DFT results

Formula	Case	Theory	Remark	Result
a free-standing (101) film of 8 cation layers cut from polar orthorhombic (Pca21) ZrO2	polar axis c, with 1 HF taken up on each face per 37 Å² cell	LDA on r²SCAN+rVV10 geometries	not checked against measurements; it may have no barrier to the lower form; sensitive to the arrangement of H; only metastable	vacuum level of the positively polarized surface relative to the negatively polarized surface -1.80 eV
vacuum-separated Hf0.5Zr0.5O2 (011) slab containing 8 cation planes and constructed from the non-centrosymmetric orthorhombic structure (space group Pca2_1)	[001] polar axis, alternating Hf/Zr cation planes, OH⁻ adsorption on the positive face and H⁺ adsorption on the negative face, 1 of each per 75 Å² (1×2) cell	r²SCAN+rVV10	not checked against measurements; sensitive to the arrangement of H	vacuum level of the positively polarized surface relative to the negatively polarized surface -0.11 eV
vacuum-separated HfO2 (111) slab containing 5 cation planes and constructed from the non-centrosymmetric orthorhombic structure (space group Pca2_1)	polar axis [001], replacements of 3 O by 2 N, 1 per side per 45 Å² cell	r²SCAN+rVV10	not checked against measurements	vacuum level of the positively polarized surface relative to the negatively polarized surface -1.49 eV; ΔIP vs. bare film (bulk VBM reference, mean of both surfaces) -0.79 eV